crystal & symmetry & theory & result \\
\hline
PtBaBr5 & C2/c & r²SCAN+rVV10 & principal EFG component Vzz at the Ba site -5.41 ×10²¹ V/m²; Ba quadrupolar asymmetry parameter ηQ 0.86; magnitude of CQ(Ba) 30.9 MHz; position of the highest-frequency peak in the barium NQR spectrum 17.3 MHz \\
Be2B24C & C222 & HSE06 hybrid DFT & calculated Eg^dir 3.25 eV; calculated energy gap including spin-orbit interaction 3.25 eV \\
CrZnY2O6 & P-1 & r²SCAN+U & average Bader volume of Y 12.6 Å3; average Bader volume of Zn 8.2 Å3; average Bader volume of Cr 6.6 Å3; average Bader volume of O 12.0 Å3 \\
PdLaGe & P-6m2 & r2SCAN meta-GGA & unscreened free-electron (Drude) plasma energy 3.83 eV; minimum principal-axis bare plasma energy ħω_p,min 3.67 eV; lowest plasmon energy 12.65 eV; localized surface plasmon resonance quality factor −ε1/ε2 at 633 nm 0.05; solar absorptance αs (opaque) 50 %; light transmittance τv of a 10 nm layer 37 % \\
GdPdP & P63/mmc & r2SCAN meta-GGA & shear modulus of elasticity 49.3 GPa; tensile modulus 130 GPa; Poisson coefficient 0.32; D_calc 8.50 g cm⁻³; B 116 GPa; Ranganathan–Ostoja-Starzewski anisotropy index 0.19 \\
Ni6TiSc5 & Immm & r2SCAN meta-GGA & elastic tensor component C44 43.3 GPa; elastic tensor component C55 45.3 GPa; elastic tensor component C66 46.7 GPa \\
Zn3MnS4 & P3m1 & r2SCAN meta-GGA & largest sphere-integrated spin magnetisation 4.10 μ_B \\
ScPSe2S2 & P-1 & r²SCAN+rVV10 shifted to the HSE06 gap & calculated absorption onset energy minus bandgap 0.26 eV; photon energy at which the direct absorption coefficient reaches 10 μm⁻¹ 3.22 eV; direct optical absorption coefficient α at λ = 589 nm 0.33 per μm; maximum theoretical PV efficiency for a 0.5-micrometer-thick absorber (direct absorption only) 14.9 % \\